[rev-vdW-DF2//r²SCAN+rVV10] Si(111)-H surface (one H on each top Si atom) at an adsorbed HF coverage of 5.2 per nm², 1.15 nm^2 surface supercell (remark: a rebuilt layer, which a real surface needn't reach; r2SCAN+rVV10 missed its lab check on level shifts): ΔE_vac vs. the unmodified surface (referenced to the potential deep in the slab) = 0.91 eV
[r²SCAN+rVV10] AlN(10-10) slab, initially bare, with Cl surface coverage of 13.0 atoms per square nanometre, 0.93 nm^2 surface supercell (remark: a rebuilt layer, which a real surface needn't reach): ΔE_vac vs. the unmodified surface (referenced to the potential deep in the slab) = 2.45 eV
[HSE06//r²SCAN+rVV10] initially bare α-Al2O3(1-102), after adsorbing 6.6 HBr per nm², 1.22 nm² cell (remark: a rebuilt layer, which a real surface needn't reach): ΔE_vac vs. the unmodified surface (referenced to the potential deep in the slab) = 1.95 eV
[HSE06//r²SCAN+rVV10] HF-exposed a-HfO2 (initially 6.7 OH/nm²), HF uptake 0.8 nm⁻², 1.20 nm^2 surface supercell (remark: a rebuilt layer, which a real surface needn't reach; one patch of a glass that a learned potential made): ΔE_vac vs. the unmodified surface (referenced to the potential deep in the slab) = 0.11 eV
[rev-vdW-DF2//r²SCAN+rVV10] β-Si3N4(10-10) with 4.5 NH2 and 4.5 NH per nm², after replacing 1.5 NH2 per nm² by F, 1.32 nm^2 surface supercell: ΔE_vac vs. the unmodified surface (referenced to the potential deep in the slab) = 0.38 eV
[r²SCAN+rVV10] OH/H-terminated GaN(10-10) (OH on every top Ga, H on every top N) with 6.1 OH nm⁻² exchanged for F, 0.99 nm^2 surface supercell: ΔE_vac vs. the unmodified surface (referenced to the potential deep in the slab) = 1.53 eV
[HSE06//r²SCAN+rVV10] Ge(111)–Cl (one Cl per surface Ge) after uptake of 14.4 O per nm², 1.25 nm^2 surface supercell (remark: a rebuilt layer, which a real surface needn't reach; r2SCAN+rVV10 missed its lab check on level shifts): ΔE_vac vs. the unmodified surface (referenced to the potential deep in the slab) = -0.15 eV
[r²SCAN+rVV10] m-ZrO2(-111), initially bare, θ(HF) = 3.0 nm⁻², 1.33 nm^2 surface supercell (remark: a rebuilt layer, which a real surface needn't reach): ΔE_vac vs. the unmodified surface (referenced to the potential deep in the slab) = -0.23 eV